DFT results

TASK on r2SCAN geometries gives heavily tellurium-doped GaSb (F-43m, 1.1×10²¹ dopant atoms/cm³ on 6.25% of the antimony sites) (ordered neutral dopants, r2SCAN+rVV10 lattice parameters of the pristine host, spin-orbit coupling neglected) (remark: the same calculation in HSE06 missed its lab check; the sampled k-points may miss some valleys) a Fermi level above the valence band edge of 1.578 eV, a rise of the absorption edge of 0.764 eV, an optical effective mass of the electrons of 0.208 m_e and a unscreened plasma energy of 2.70 eV.